{"formula": "GaAl3As4 (gallium aluminum arsenide)", "sg": "I-42m", "xc": "r2SCAN meta-GGA", "cell length a [Å]": 5.678, "c-axis lattice parameter [Å]": 11.34}